First-principles data

r2SCAN+rVV10 run on ordered Rb0.5K0.5Au2 [Cmcm, orthorhombic] finished: width of the hyperbolic energy window = 1.18 eV, chroma = 12, L* value = 73, redness (a*) = -3, b* = 11, minimum principal-axis plasma energy ħω_p,min = 2.29 eV
r2SCAN meta-GGA run on NpTc3C [Pm-3m] finished: ⟨ε2^inter⟩ (λ = 800–2500 nm) = 47.6, volume-normalized absorption cross-section of a small spherical particle in water, averaged over λ = 700–1350 nm = 4.1 μm² per μm³, volume-normalized absorption cross-section of a small spherical particle in water, averaged over λ = 400–700 nm = 10.4 μm² per μm³